Calculations on the (F_C–As_Si) defect complex in 4H-silicon carbide (most stable geometry for each charge state) with HSE06 (remark: not checked against measurements) yield a transition level above valence band (+2/+1) of 1.99 eV, a pressure coefficient of the transition level's height above the valence band (+2/+1) of 9 meV/GPa and a pressure coefficient of the transition level's depth below the conduction band (+2/+1) of -7 meV/GPa.

With r2SCAN+rVV10 + spin-orbit coupling, we obtain for interstitial H inside the layer in free-standing monolayer InSe (remark: one charge is never the lowest in HSE06 (negative U); such values missed their lab check) a transition level above valence band (+1/0) of 1.45 eV, a transition level below conduction band (+1/0) of 0.60 eV, a transition level relative to the vacuum level (+1/0) of -4.79 eV, a transition level above valence band (0/-1) of 1.14 eV, a transition level below conduction band (0/-1) of 0.90 eV and a transition level relative to the vacuum level (0/-1) of -5.10 eV.

With HSE06, we obtain for a vacancy of N in wurtzite GaN [P63mc] (net spin 0 μB at charge +1 and 1 μB at charge 0) a transition level above valence band (+1/0) of 3.10 eV and a transition level below conduction band (+1/0) of 0.11 eV.

With DD-RSH-CAM + a hydrogenic model with r2SCAN's band mass, we obtain for a P_Ga center in indium gallium zinc oxide (ZnInGaO4) [R3m, No. 160] (remark: the host's gap may be too wide) a transition level above valence band (+2/+1) of 4.36 eV, a transition level below conduction band (+2/+1) of 0.11 eV, a transition level above valence band (+1/0) of 4.44 eV and a transition level below conduction band (+1/0) of 0.03 eV.

Calculations on N_S in free-standing monolayer 1T-HfS2 with HSE06 (remark: depends on the cell's size; such values missed their lab check) yield a transition level above valence band (+1/0) of 0.11 eV, a transition level below conduction band (+1/0) of 2.07 eV and a transition level relative to the vacuum level (+1/0) of -6.95 eV.

Calculations on a Be_Si center in sinoite (disilicon dinitride oxide) with HSE06 (remark: the host's gap may be too narrow) yield a transition level above valence band (0/-1) of 1.36 eV, a transition level below conduction band (0/-1) of 5.24 eV, a transition level above valence band (-1/-2) of 2.00 eV and a transition level below conduction band (-1/-2) of 4.59 eV.

With r2SCAN with HSE06 band edges, we obtain for a Fe_i center in boron carbide (B4C) [Cm, No. 8] (remark: a lower state may be missing; less sure for a partly filled d or f shell; the host's gap may be too narrow) a transition level above valence band (+2/+1) of 0.42 eV, a transition level below conduction band (+2/+1) of 3.38 eV, a transition level above valence band (+1/0) of 1.83 eV, a transition level below conduction band (+1/0) of 1.97 eV, a transition level above valence band (0/-1) of 2.82 eV and a transition level below conduction band (0/-1) of 0.98 eV.

Calculations on Zr_Mo+V_S defect complex in free-standing 2H-MoS2 single layer with HSE06 (remark: such values missed their lab check) yield a transition level above valence band (+1/0) of -0.07 eV, a transition level below conduction band (+1/0) of 2.29 eV, a transition level relative to the vacuum level (+1/0) of -6.45 eV, a transition level above valence band (0/-1) of 0.91 eV, a transition level below conduction band (0/-1) of 1.31 eV and a transition level relative to the vacuum level (0/-1) of -5.47 eV.

With DD-RSH-CAM, we obtain for a Li_W center in 2H-tungsten diselenide [P63/mmc, No. 194] (remark: a lower state may be missing) a transition level above valence band (0/-1) of 0.50 eV, a transition level below conduction band (0/-1) of 1.01 eV, a transition level above valence band (-1/-2) of 0.95 eV and a transition level below conduction band (-1/-2) of 0.56 eV.

With DD-RSH-CAM, we obtain for Ba on In's site in zinc-blende InP [F-43m] (remark: a charge may not be stable; this method missed its lab check) a transition level above valence band (0/-1) of 0.70 eV and a transition level below conduction band (0/-1) of 0.76 eV.

Calculations on Ru on Be's site in wurtzite BeO [P63mc] with r2SCAN with HSE06 band edges (remark: less sure for a partly filled d or f shell; an unsure finite-size correction; the carriers may be the host's own; a charge may not be stable; the host's gap may be too narrow) yield a transition level above valence band (+3/+2) of 0.57 eV and a transition level below conduction band (+3/+2) of 8.99 eV.

Calculations on N on O's site in amorphous In-Ga-Zn oxide (In:Ga:Zn = 4:1:1) (mean over 3 sites with 4 In around the replaced O) with HSE06 (remark: a learned potential made the glass; not checked against measurements, and a related check on crystals missed) yield a transition level above valence band (+1/-1) of 1.62 eV.

Calculations on La on Pt's site in free-standing monolayer 1T-PtSe2 with r2SCAN+rVV10 (remark: such values missed their lab check) yield a transition level above valence band (+1/0) of 0.08 eV, a transition level below conduction band (+1/0) of 1.50 eV, a transition level relative to the vacuum level (+1/0) of -5.87 eV, a transition level above valence band (0/-1) of 0.87 eV, a transition level below conduction band (0/-1) of 0.70 eV and a transition level relative to the vacuum level (0/-1) of -5.08 eV.

Calculations on the (V_O–Al_Si) defect complex in α-quartz silicon dioxide (most stable geometry for each charge state) with DD-r2SCAN (remark: its two charges lie on unlike sites or axes; not checked against measurements) yield a transition level above valence band (+1/-1) of 5.72 eV, a pressure coefficient of the transition level's height above the valence band (+1/-1) of -2 meV/GPa and a pressure coefficient of the transition level's depth below the conduction band (+1/-1) of 131 meV/GPa.

Calculations on silicon atom replacing molybdenum in a free-standing 2H-MoSe2 monolayer with r2SCAN+rVV10 (remark: such values missed their lab check) yield a transition level above valence band (-1/-2) of 1.74 eV, a transition level below conduction band (-1/-2) of -0.17 eV and a transition level relative to the vacuum level (-1/-2) of -3.84 eV.

With DD-r2SCAN, we obtain for P on O's site in MgO [Fm-3m] (net spin 0 μB at charge +3 and 1 μB at charge +2) (remark: it has rearranged away from the named sites; one charge is never the lowest (negative U)) a transition level above valence band (+3/+2) of 3.59 eV and a transition level below conduction band (+3/+2) of 5.03 eV.

Calculations on the (In_Si–B_Si) defect complex in c-silicon (most stable geometry for each charge state) with DD-r2SCAN (remark: the spin is unsure) yield a transition level above valence band (0/-1) of 0.21 eV, a pressure coefficient of the transition level's height above the valence band (0/-1) of -8 meV/GPa and a pressure coefficient of the transition level's depth below the conduction band (0/-1) of -9 meV/GPa.

With HSE06, we obtain for a Na_Al center in YAG (yttrium aluminum garnet) [Ia-3d, No. 230] (16a site, CN = 6 (O), d_avg = 1.92 Å) (remark: a charge may not be stable; the host's gap may be too narrow) a transition level above valence band (0/-2) of 1.30 eV and a transition level below conduction band (0/-2) of 4.99 eV.

With DD-r2SCAN, we obtain for interstitial Ir in β-Si3N4 [P63/m] (net spin 2 μB at charge +1 and 1 μB at charge 0) a transition level above valence band (+1/0) of 3.82 eV and a transition level below conduction band (+1/0) of 3.13 eV.

Calculations on a N_O center in m-hafnia (O site, CN = 3 (Hf), d_avg = 2.08 Å, M = 0 μB (q = +1), 1 μB (q = 0)) with r²SCAN (remark: one charge is never the lowest (negative U); this method missed its lab check) yield a transition level above valence band (+1/0) of 0.79 eV and a transition level below conduction band (+1/0) of 3.79 eV.

Calculations on a B_i center in zinc blende Si0.5Ge0.5 (ordered-alloy cell, spin magnetization 0 μB with defect charge +1 and 1 μB with defect charge 0, defect charge +1 taken in a metastable atomic arrangement) with HISS (remark: one charge is never the lowest (negative U); this method missed its lab check) yield a transition level above valence band (+1/0) of 0.78 eV and a transition level below conduction band (+1/0) of 0.57 eV.

With PBEsol on r2SCAN geometries, we obtain for Si-rich a-SiN:H (13% H) containing one added Ru atom (averaged over the lowest-energy site in each cell) (remark: not checked against measurements; the glass is a bond-switching model; a charge between them is left out, as it didn't stay on the guest; inside a band) a transition level above valence band (+4/+2) of -0.70 eV.

With DD-r2SCAN, we obtain for Be on Al's site in α-Al2O3 [R-3c] (in its lowest form at each charge) (remark: not checked against measurements) a transition level above valence band (0/-1) of 2.24 eV, a pressure coefficient of the transition level's height above the valence band (0/-1) of -5 meV/GPa and a pressure coefficient of the transition level's depth below the conduction band (0/-1) of 55 meV/GPa.

Calculations on sulfur atom replacing tungsten in a free-standing 2H-WS2 monolayer with r2SCAN+rVV10 (remark: such values missed their lab check) yield a transition level above valence band (+1/0) of 0.05 eV, a transition level below conduction band (+1/0) of 1.92 eV, a transition level relative to the vacuum level (+1/0) of -5.90 eV, a transition level above valence band (0/-1) of 1.47 eV, a transition level below conduction band (0/-1) of 0.50 eV and a transition level relative to the vacuum level (0/-1) of -4.48 eV.

Calculations on a Ti_Sc center in ordered Sc0.125Al0.875N [Cm, No. 8] (chemically ordered alloy) with r2SCAN with HSE06 band edges (remark: less sure for a partly filled d or f shell; the host's gap may be too narrow; this method missed its lab check) yield a transition level above valence band (+1/0) of 4.14 eV, a transition level below conduction band (+1/0) of 1.20 eV, a transition level above valence band (0/-1) of 5.18 eV and a transition level below conduction band (0/-1) of 0.17 eV.

Calculations on a Cu_i center in α-quartz germania with DD-RSH-CAM (remark: a lower state may be missing; less sure for a partly filled d or f shell; the host's gap may be too wide; this method missed its lab check) yield a transition level above valence band (+2/+1) of 4.81 eV, a transition level below conduction band (+2/+1) of 3.85 eV, a transition level above valence band (+1/0) of 8.19 eV and a transition level below conduction band (+1/0) of 0.48 eV.

With rev-vdW-DF2, we obtain for substrate-free 1L h-BN with one adsorbed Se atom (remark: such values missed their lab check) a transition level above valence band (0/-1) of 2.99 eV and a transition level relative to the vacuum level (0/-1) of -2.98 eV.

Calculations on a Mo_i center in anatase titania [I41/amd, No. 141] with G0W0 from r2SCAN + r2SCAN relaxation energies (remark: a lower state may be missing; less sure for a partly filled d or f shell; an unsure finite-size correction; the host's gap is unsure; not converged with the cell's size; not checked against measurements) yield a transition level above valence band (+6/+5) of 1.63 eV.

With HSE06, we obtain for an As_i center in ζ-niobium(V) oxide (remark: a lower state may be missing; the host's gap is unsure; this method missed its lab check) a transition level above valence band (+3/+2) of 3.61 eV, a transition level below conduction band (+3/+2) of 0.56 eV, a transition level above valence band (+2/-1) of 3.62 eV and a transition level below conduction band (+2/-1) of 0.55 eV.

With DD-RSH-CAM, we obtain for a Si_i center in B-tantala [C2/c, No. 15] (remark: a lower state may be missing; this method missed its lab check) a transition level above valence band (+4/+3) of 4.56 eV and a transition level below conduction band (+4/+3) of 1.09 eV.

Calculations on the (N_O–Cl_O) defect complex in m-zirconium dioxide (most stable geometry for each charge state) with r²SCAN (remark: its two charges lie on unlike sites or axes; not checked against measurements) yield a transition level above valence band (0/-1) of 4.14 eV, a pressure coefficient of the transition level's height above the valence band (0/-1) of 11 meV/GPa and a pressure coefficient of the transition level's depth below the conduction band (0/-1) of -10 meV/GPa.

With r²SCAN, we obtain for nitrogen substituting for oxygen in amorphous indium gallium zinc oxide (In:Ga:Zn = 2:1:1) (site: O, original bonds: O–In 2.02 Å, O–In 2.06 Å, O–In 2.12 Å) (remark: a learned potential made the glass; not checked against measurements, and a related check on crystals missed; one site in one model) a transition level above valence band (+1/-1) of 0.75 eV.